Within DFT-PBEsol, N at the Σ5 symmetric tilt grain boundary with [001] tilt axis and (210) GB plane in bcc Mo (solute coverage of one atom per 0.89 nm²) (remark: only its sign in r2SCAN was checked against measurements) is found to have a Rice-Wang strengthening energy per solute atom (positive = strengthening, negative = embrittling), solute in its most stable site on either fracture surface of -0.72 eV.